Simulation summary

Task: estimate the r²SCAN result for a neutral Co-on-Nb antisite in TaNbCo4 in P-6m2 (36-atom cell).
Answer: electronic density of states near the Fermi level (within about 0.4 eV) 1.131 states/eV per atom, spin polarization near the Fermi level -22.99 %, total magnetization of the cell 43.3 μB and largest atomic spin magnetic moment 1.779 μB

Task: estimate the HSE06 result for oxygen replacing nitrogen (O_N) (next to 3 Mg, 2 Ta and 1 Ti) in TiTa3Mg4N8 in #166 (on 1 of 16 sublattice sites) (remark: doubtful: the cell isn't fully relaxed).
Answer: electronic density of states near the Fermi level (within about 0.4 eV) 0.215 states/eV per atom

Task: estimate the PET-MAD-S 1.6 (machine-learned potential) result for Cu2Al2Ag in #83.
Answer: volume per atom 14 Å³/atom

Q: What does PBEsol give for the (001) surface of Hf2Mo2C3 in C2/m (15.6 Å film)?
A: The work function Φ is 4.0 eV.

Task: estimate the PBEsol result for the (001) face of NiCoFe in #62 (11.2 Å thick).
Answer: total magnetic moment per atom 1.6 μ_B/atom

Q: What does r²SCAN give for Bi2Y8Te3S3 in #12?
A: The electronic density of states near the Fermi level (within about 0.4 eV) is 0.396 states/eV per atom and the formation energy referenced to the Cmmm phases of Y4BiTe3 and Y4BiS3 is 64.96 meV/atom.

Q: What does r²SCAN give for the (111) face of L12 ZnCu3 (8.4 Å thick)?
A: The mean nearest-neighbour (NN) spacing is 2.538 angstrom, the distance between the top and bottom atomic planes of the slab is 6.474 angstrom and the minimum interatomic distance is 2.532 angstrom.

Q: What does PBEsol give for the (100) face of Cu2GeSSe2 in #36 (11.5 Å thick)?
A: The E_vac − E_CBM is 4.3 eV.

Q: What does LDA give for selenium replacing tellurium (Se_Te) in a sheet of ZrTe (on 1 of 18 sublattice sites)?
A: The work function Φ is 4.0 eV.

Task: estimate the PBEsol result for a neutral gold-site vacancy (V_Au) (next to 6 Ba and 1 Pd) in AgAu2PdBa6 in #146 (30 atoms per supercell).
Answer: electronic density of states near the Fermi level (within about 0.4 eV) 0.758 states/eV per atom

Task: estimate the r²SCAN result for the (110) face of SnIn2Se in #122 (4.5 Å thick).
Answer: mean nearest-neighbour (NN) spacing 2.717 angstrom, distance between the top and bottom atomic planes of the slab 3.735 angstrom and minimum interatomic distance 2.633 angstrom

Task: estimate the AM05 result for gold replacing zinc (Au_Zn) (3-fold site) in ZnCdSiO4 in #8 (on 1 of 4 sublattice sites) (remark: doubtful).
Answer: calculated largest eigenvalue gap in the neighborhood of the Fermi level 0.369 eV